Calculated properties

| formula | symmetry | system | functional | remark | result |
|---|---|---|---|---|---|
| HfNb2VC4 | I4/mmm, No. 139 | (100) facet, 8.9 Å film | r²SCAN | - | mean distance to the nearest neighbour 2.114 Å; distance between the film's outermost nuclei 6.813 Å; shortest distance between two atoms 1.947 Å |
| TiW2Al5 | P4/mmm | neutral Al-on-Ti antisite, 32-atom cell, from the pure elements | N12 | doubtful: it includes the strain energy of another functional's geometry | defect formation energy 0.3 eV |
| Ti2V2W3 | R-3m, No. 166 | Va_{Ti}⁰ defect, 28-atom cell, from the pure elements | r²SCAN | - | defect formation energy 3.0 eV |
| Cr2C | R-3m, No. 166 | (11-20) facet, 6.9 Å film | r²SCAN | doubtful: it includes the strain energy of another functional's geometry | surface energy 3.0 J/m² |
| Ba2PdPH | P2_1/m, No. 11 | (100) facet, 13.0 Å film | DFT-LDA | - | ionization potential 2.0 eV |
| ZnGeAs2 | P-4m2, No. 115 | Bi_{Ge} defect, 1 in 8 | optPBE-vdW | - | density of states within about 0.4 eV of the Fermi level 0.134 states/eV per atom |
| Ti2Mo3 | R-3m, No. 166 | - | BEEF-vdW | - | density of states within about 0.2 eV of the Fermi level 0.991 states/eV per atom |
| pyrite-type GeN2 | - | (001) facet, 7.0 Å film | rev-vdW-DF2 | - | surface energy 2.0 J/m² |
| InGaAl3P5 | P1, No. 1 | Cd_{Al} defect (site 2 of 3), 1 in 12 | r2SCAN+D3(BJ)-ATM | - | calculated widest gap near the Fermi level 1.763 eV; calculated gap between filled and empty levels 0.000 eV |
| CaCu2O3 | Pmmn, No. 59 | Ga_{Cu} defect, 1 in 16 | r²SCAN | doubtful | substitution energy -2.1 eV |
| YTiCu2Pd4 | Pmm2, No. 25 | - | GGA-PBEsol | - | density of states within about 0.4 eV of the Fermi level 0.547 states/eV per atom; energy of mixing from YTiPd6 and YTiCu6 in the Pmm2 structure -39.80 meV/atom |
| Al5As3Sb2 | Imm2, No. 44 | (100) facet, 8.3 Å film | GGA-PBEsol | - | surface energy 0.7 J/m² |
| Mg2Pt5Sb | Pbam, No. 55 | He_{i}⁰ defect, 32-atom cell, from the pure elements | r²SCAN | - | defect formation energy 3.3 eV |
| MoIr3Al2 | P4/mmm, No. 123 | - | r²SCAN | - | density of states within about 0.2 eV of the Fermi level 0.252 states/eV per atom |
| SrNi4In2 | I4/mcm, No. 140 | (100) facet, 7.8 Å film | HSE | - | calculated band gap 0.0 eV |
| Mo3VTeSSe6 | Pm, No. 6 | - | r2SCAN+D3(BJ) | - | energy of formation -0.7 eV per atom |